Simulation summary

With r2SCAN, we obtain for monoclinic CsKNaH3 (space group P21/m) a mean Bader basin volume V_Bader of Cs of 40.0 Å3, a mean Bader basin volume V_Bader of K of 23.9 Å3, a mean Bader basin volume V_Bader of Na of 10.8 Å3 and a mean Bader basin volume V_Bader of H of 19.6 Å3.

With r2SCAN, we obtain for Sr2Ag3Zn (space group Fmmm) a mean Bader basin volume V_Bader of Sr of 20.8 Å3, a mean Bader basin volume V_Bader of Ag of 30.6 Å3 and a mean Bader basin volume V_Bader of Zn of 24.8 Å3.

With r2SCAN, we obtain for tetragonal Ag3Au4Sn (space group I4/mmm) a mean Bader basin volume V_Bader of Ag of 16.1 Å3, a mean Bader basin volume V_Bader of Au of 19.9 Å3 and a mean Bader basin volume V_Bader of Sn of 17.5 Å3.

Calculations on monoclinic La4Pt3Au5 (space group Pm) with r2SCAN yield a mean Bader basin volume V_Bader of La of 20.7 Å3, a mean Bader basin volume V_Bader of Pt of 24.6 Å3 and a mean Bader basin volume V_Bader of Au of 23.8 Å3.

Calculations on BaSeS3 (space group Pnma) with r2SCAN+rVV10 yield a mean Bader basin volume V_Bader of Ba of 27.0 Å3, a mean Bader basin volume V_Bader of Se of 18.3 Å3 and a mean Bader basin volume V_Bader of S of 28.8 Å3.

With r2SCAN+U, we obtain for monoclinic CeHfF7 (space group P21) a mean Bader basin volume V_Bader of Ce of 17.2 Å3, a mean Bader basin volume V_Bader of Hf of 9.8 Å3 and a mean Bader basin volume V_Bader of F of 16.4 Å3.

With r2SCAN, we obtain for KAuIn3 (space group I4mm) a mean Bader basin volume V_Bader of K of 21.1 Å3, a mean Bader basin volume V_Bader of Au of 32.1 Å3 and a mean Bader basin volume V_Bader of In of 28.5 Å3.

Calculations on rhombohedral NaBiPo2 (space group R-3m) with r2SCAN+rVV10 yield a mean Bader basin volume V_Bader of Na of 10.6 Å3, a mean Bader basin volume V_Bader of Bi of 28.4 Å3 and a mean Bader basin volume V_Bader of Po of 49.7 Å3.

With r2SCAN, we obtain for orthorhombic CaMg4Ga2 (space group Cmmm) a mean Bader basin volume V_Bader of Ca of 16.0 Å3, a mean Bader basin volume V_Bader of Mg of 14.3 Å3 and a mean Bader basin volume V_Bader of Ga of 42.8 Å3.

With r2SCAN, we obtain for tetragonal Nb3S (space group I-42m) a mean Bader basin volume V_Bader of Nb of 16.2 Å3 and a mean Bader basin volume V_Bader of S of 16.7 Å3.

Calculations on Ti8MnSn2 (space group Immm) with r2SCAN yield a mean Bader basin volume V_Bader of Ti of 13.8 Å3, a mean Bader basin volume V_Bader of Mn of 21.7 Å3 and a mean Bader basin volume V_Bader of Sn of 29.9 Å3.

Calculations on CaMgHgCl6 (space group P-31c) with r2SCAN+rVV10 yield a mean Bader basin volume V_Bader of Ca of 13.4 Å3, a mean Bader basin volume V_Bader of Mg of 5.5 Å3, a mean Bader basin volume V_Bader of Hg of 19.4 Å3 and a mean Bader basin volume V_Bader of Cl of 30.4 Å3.

With r2SCAN, we obtain for Cu4Au5Al (space group P4/mmm) a mean Bader basin volume V_Bader of Cu of 11.0 Å3, a mean Bader basin volume V_Bader of Au of 19.5 Å3 and a mean Bader basin volume V_Bader of Al of 6.1 Å3.

With r2SCAN, we obtain for tetragonal SrPd2GeSi (space group P4/nmm) a mean Bader basin volume V_Bader of Sr of 17.6 Å3, a mean Bader basin volume V_Bader of Pd of 21.4 Å3, a mean Bader basin volume V_Bader of Ge of 18.8 Å3 and a mean Bader basin volume V_Bader of Si of 16.5 Å3.

With r2SCAN, we obtain for monoclinic Zr6N5 (space group C2/m) a mean Bader basin volume V_Bader of Zr of 13.7 Å3 and a mean Bader basin volume V_Bader of N of 12.6 Å3.

Calculations on tetragonal AgAl3As2Se2 (space group P-4m2) with r2SCAN yield a mean Bader basin volume V_Bader of Ag of 23.6 Å3, a mean Bader basin volume V_Bader of Al of 7.1 Å3, a mean Bader basin volume V_Bader of As of 38.1 Å3 and a mean Bader basin volume V_Bader of Se of 34.7 Å3.